Simulation summary

[PBEsol] baddeleyite-type hafnium dioxide(001) surface, film thickness 7.8 Å: EA = 3.09 eV [measured: HfO2 (phase not stated): electron affinity = 2.7 eV]
[r2SCAN+D3(BJ)] γ-gallium(II) selenide, 2D sheet, 2 monolayers: EA = 3.75 eV [measured: GaSe (phase not stated): electron affinity = 3.35 eV]